DFT results

Ni5Si3 (space group P63/mcm) by r²SCAN => energy of formation -0.48 eV/atom